Compound & Symmetry & System & Method & Distance between Pd and its nearest neighbor Se in the +1 charge state [Å] & Pd displacement from the ideal lattice site, charge state +1 [Å] & Distance between Pd and its nearest neighbor Se in the 0 charge state [Å] & Pd displacement from the ideal lattice site, charge state 0 [Å] & Distance between Pd and its nearest neighbor Se in the -1 charge state [Å] & Pd displacement from the ideal lattice site, charge state -1 [Å] \\
\hline
orthorhombic Sb2Se3 & Pnma & Pd on Sb's site, on the 4c site with 5 Se neighbours at a mean 2.84 Å & HSE06 & 2.41 & 0.31 & 2.51 & 0.32 & 2.50 & 0.14 \\